DFT results

N2H4 adsorption complex on clean Ni(111), molecular adsorption, coverage 1.20 nm⁻² | vdW-DF2 | shortest bond from adsorbate N to surface Ni 2.12 Å